Simulation summary

We ran DFT-PBEsol on a Sr2Ni2Sn2N(010) slab (space group C2/m) (8.3-Å-thick slab) and found that its calculated bandgap is 0.00 eV.

We ran TM on HfPt3Pd4 (space group Immm) and found that its calculated bandgap is 0.00 eV.

We ran HSE12 on Pd5Ag4Zn (space group P4/mmm) and found that its calculated bandgap is 0.00 eV.

When an Y2Te3(001) slab (space group Fddd) (19.3-Å-thick slab) is calculated with DFT-HSE06, the calculated bandgap is 1.45 eV.

We ran DFT-HSE06 on GaB3N4 (space group P-43m) and found that its calculated bandgap is 5.02 eV.

When a LiAgMoO4(100) slab (space group I-4) (5.0-Å-thick slab) is calculated with DFT-r2SCAN, the calculated bandgap is 3.31 eV.

We ran r2SCAN+D3(BJ)-ATM on a LaAuO(11-20) slab (space group R-3m) (8.1-Å-thick slab) and found that its calculated bandgap is 1.12 eV.

When the (11-20) surface of Na2Li2SrP2 (space group R-3m) (11.1 Å film) is calculated with rev-vdW-DF2, the calculated bandgap is 0.84 eV.

We ran DFT-HSE06 on GaAsO4 (space group C2221) and found that its calculated bandgap is 5.50 eV.

When a WRu2Zn(110) slab (space group P4/mmm) (4.3-Å-thick slab) is calculated with r2SCAN+D3(BJ)-ATM, the calculated bandgap is 0.00 eV.

When Zr4Pt4SnGeSi2 (space group Pm) is calculated with DFT-HSE06, the calculated bandgap is 1.54 eV.

We ran DFT-HSE06 on a Co2NiAl4(11-20) slab (space group R3m) (4.1-Å-thick slab) and found that its calculated bandgap is 0.00 eV.